Calculated properties

| Compound | Space group | System | Theory | Remark | Result |
|---|---|---|---|---|---|
| XeF2 | Fm-3m | - | PET-MAD-S 1.6 (machine-learned potential) | doubtful: it includes the strain energy of another functional's geometry | relative total energy (I4/mmm phase taken as zero) 860.5 meV per atom |
| Re₂WNbTe₈ | Pmm2, no. 25 | - | rev-vdW-DF2 | - | cell volume per atom 25 Å3/atom |
| W₄V₂C₃N₃ | P3m1, no. 156 | - | DFT-PBEsol | - | cell volume per atom 10 Å3/atom |
| Zn₂Pb₂Se₃Te | C2, no. 5 | - | vdW-DF-C09 | - | effective mass of electrons 0.43 m_0 |
| Hf₂ZnSnO₆ | R3, no. 146 | - | r2SCAN+rVV10 | - | lowest photon energy hν with α ≥ 10 μm⁻¹ 3.629 eV; reflectance (589 nm) 12.72 %; refractive index at 589 nm 2.109; k at 589 nm 0.000; refractive index at 193 nm 2.473; k at 193 nm 1.130 |
| C6H8As2 | P21/c | at 2 GPa | DFT-r2SCAN | - | effective mass of electrons 0.38 m_0 |
| BiNiAu₅ | P4/mmm, no. 123 | - | HISS | - | minimum optical phonon frequency ω_min at the Γ point (imaginary modes negative) 47.35 1/cm |
| C₇H₄Br₂O | P2₁, no. 4 | - | HSE06+D3 | - | cell volume per atom 14 Å3/atom |
| Ga₆NP₄As | P3m1, no. 156 | at 5 GPa | sX-LDA | - | calculated electronic band gap 0.0 eV |
| Li2CdTl | F-43m | - | DFT-PBEsol | - | calculated electronic band gap 0.0 eV |
| Heusler GaCo₂Ti | - | - | DFT-HSE06 | doubtful | calculated electronic band gap 0.0 eV |
| NiTa₂TiSi₄ | Pmm2, no. 25 | at 6 GPa | DFT-HSE06 | - | calculated electronic band gap 0.0 eV |
| C₁₄H₄Se₁₂ | P2₁, no. 4 | on the lattice of C14H4S12 | rVV10 | - | effective mass of electrons 2.03 m_0 |
| Cr₃Cu₂SbSe₈ | R3̄m, no. 166 | spins parallel | DFT-PBEsol | - | net magnetic moment μ 0.6 μ_B/atom |
| HgBe₄Te₅ | I4̄m2, no. 119 | - | DFT-r2SCAN | - | hole effective mass m_h* harmonically averaged over directions 0.330 m_0; optical transition energy (median) 5.249 eV |
| Zn₄P₆N₁₂S | I4̄3m, no. 217 | -3% uniaxial strain along [111] | DFT-r2SCAN | - | effective mass of electrons 0.87 m_0 |